| Compound | Space group | Functional | Arithmetic mean of the Voigt and Reuss shear moduli [GPa] | Aggregate Young's modulus Y (VRH) [GPa] | Highest phonon frequency at q = 0 for the cell used in the calculation [1/cm] | Mixing energy relative to BaS₂ and BaSe₂ in the C2/c structure [meV atom⁻¹] | Isotropic Poisson ratio (VRH) | Polycrystalline P-wave velocity [km/s] |
|---|---|---|---|---|---|---|---|---|
| triclinic Ba₂SeS₃ | P1 | PET-MAD-S 1.6 (machine-learned potential) | 13.09 | 34.85 | 474.9 | 11.56 | 0.331 | 3.582 |